Q: What does r2SCAN+rVV10 give for C2H6 on Si(110) whose top Si atoms each carry one H (coverage 0.80 per nm², intact)?
A: The shortest nonbonded distance from adsorbate H to surface Si is 3.29 Å, the largest change in C-H bond length on adsorption is 0.001 Å and the largest change in C-C bond length on adsorption is 0.000 Å.